Calculated properties

According to r²SCAN+rVV10, tris(tert-butoxy)(hydroxy)silane adsorbed on a full inhibitor layer of butanethiol (bound by BuSH → C4H9S* + ½ H2; 5.9 per nm²) on bare (110) face of molybdenum (in-plane cell area 1.54 nm²) has a minimum interatomic distance between H of the adsorbed molecule and C of the inhibitor layer of 2.60 angstrom, a precursor Si height above the top non-hydrogen atom of the undisturbed layer of 3.1 angstrom and a net molecular charge in the adsorbed state (Bader partitioning) of 0.00 e.